| crystal | method | remark | adatom adsorption energy at the lower step edge, referenced to the isolated atom (negative if bound) [eV] |
|---|---|---|---|
| isolated Cu adatom at an Sn-alloyed A-type step edge on Cu(111) (Sn in alternate edge sites) | PBEsol | the same calculation in r2SCAN+rVV10 missed its lab check on metal adatoms; the adatom is metastable, as it's lower once it enters or rearranges the surface; the added element's arrangement is assumed | -3.730 |
| lone Cu adatom at a square-microfaceted A step on Ir(111) | RPBE | the same calculation in r2SCAN+rVV10 missed its lab check on metal adatoms | -3.541 |